DFT results

Within r2SCAN+rVV10, one Ar atom in amorphous SiO2 of low density (at one cell's bottleneck, in a ring of 10 Si and 10 O atoms, centred 2.87 Å from the nearest atom of the undisturbed glass, closest contact Ar to O 2.97 Å) (remark: the glass is a bond-switching model; the top is approximate, as no saddle converged) is found to have a distance covered in the barrier-crossing hop of 5.0 Å, a net displacement of the most displaced host atom in the barrier-crossing event of 0.0 Å, a diffusion barrier of that individual hop from its less stable site, with coarser settings of 0.14 eV and a hopping barrier for that one jump from its deeper minimum, using coarser settings of 0.17 eV.

One NH3 molecule in Si₃₂C₁₆O₄₈H₃₂ model of organosilicate glass (SiCOH) in which one bridge in four is CH₂ (diffusion bottleneck in a single cell, its center 1.67 Å from the closest atom of the guest-free glass, closest contact d(H–O) = 2.08 Å) was studied in r2SCAN+rVV10 (remark: the glass is a bond-switching model), where its distance covered in the barrier-crossing hop equals 3.9 Å, its net displacement of the most displaced host atom in the barrier-crossing event equals 0.3 Å, its diffusion barrier of that individual hop from its less stable site, with coarser settings equals 0.19 eV and its hopping barrier for that one jump from its deeper minimum, using coarser settings equals 0.42 eV.